Computed values

compound; space group; case; method; remark; result; lab value
AlInO₃; P6₃/mmc; -; HSE06 with spin-orbit coupling where it matters, at 300 K; -; n-type DOS effective mass md* at the HSE06 level 0.30 m₀; -
BeZnAsI; Pna21; -; r2SCAN+rVV10; -; cell volume per atom 24 Å^3/atom; -
Ag₂Y₇NaSi₆As₄; R3m; -; a learned potential, on a structure that the potential relaxed and DFT didn't; -; "volume of the MLFF-optimized structure without DFT optimization 21.66 Å^3/atom; MLIP formation energy (MLIP-relaxed structure, no DFT relaxation) -0.930 eV per atom; ML-potential decomposition energy (negative if stable, structure relaxed by the potential and not by DFT) 77 meV/atom"; -
LiPrCo26Ni14Al4B12; R3m; (0001) surface; RPBE; -; surface energy 1.7 J/m^2; -
Mg3Ni4P4; Immm; -; r2SCAN; -; magnetization M 0.0 μ_B/atom; -
ScTe; P-3m1; -; r2SCAN+rVV10; -; "crystal density 5.69 g/cm³; signed distance to the hull of all other phases (positive above) 38 meV/atom; cohesive energy Ec 4.68 eV per atom; total DOS at the Fermi energy 0.69 per eV per atom"; ScTe (hexagonal, P63/mmc): density 5.65 g/cm³ (298 K)
VTi₂O₆; C2/m; -; r2SCAN+rVV10; -; bulk modulus B0 185 GPa; -
Zr₂CS₂; P-3m1; -; r2SCAN; -; "shear modulus μ 23 GPa; modulus of elasticity 58 GPa"; -
W₄TaC₅; Amm2; neutral vacancy on the C sublattice, C-rich growth conditions; r2SCAN; -; formation enthalpy 1.6 eV; -
α-Zn₂SiO₄; -; -; HSE06; -; calculated band gap 4.8 eV; band gap 5.4 eV (willemite)
ZnLu₂Se₄; Pnma; -; HSE06; -; "calculated direct gap Eg^dir 2.67 eV; calculated electronic band gap Eg with SOC included 2.51 eV"; -
Co₆MnB₃; P6₃mc; -; r2SCAN; -; cell volume per atom 9 Å^3/atom; -
Ti₂Tl₂O₅; Pbam; -; r2SCAN; -; bulk modulus B0 73 GPa; -
Zn2BeWN4; I-4; (101) surface; r2SCAN; -; surface energy 1.6 J/m^2; -
Fe₅Mn₅Mg₇Ge₆O₃₂; P-1; -; r2SCAN+U; -; E_f -2.2 eV per atom; -
MgSr₂Se₃; Cmc2₁; -; r2SCAN+rVV10; -; "crystal density 4.28 g/cm³; signed distance to the hull of all other phases (positive above) 96 meV/atom; cohesive energy Ec 4.28 eV per atom"; -
ZnBeTe2; I-42d; -; G0W0@r2SCAN (with r2SCAN's spin-orbit coupling added); -; "calculated min. direct gap (G0W0, incl. SOC) 2.94 eV; smallest vertical gap minus band gap by single-shot GW including spin-orbit effects 0.06 eV"; -
In₂Mg₅Li₂O₉; Cm; -; r2SCAN+rVV10; -; magnetization M 0.0 μ_B/atom; -
VTa₂B₄(015) surface; Immm; -; r2SCAN; -; surface energy 2.9 J/m^2; -
Be₅CN₂; I-4m2; -; r2SCAN; -; bulk modulus B0 201 GPa; -
Ni₄EuNd; F-43m; -; r2SCAN; 4f levels left out; calculated band gap 0.0 eV; -
CoLaGe₃(110) surface; I4mm; spin-unpolarized; r2SCAN; -; workfunction 3.9 eV; -
Ba₃Sr₂B₃O₉Br; C222₁; -; r2SCAN+rVV10; -; magnetization M 0.0 μ_B/atom; -
V3O; C2/m; (201) surface; PBEsol; -; surface energy 2.3 J/m^2; -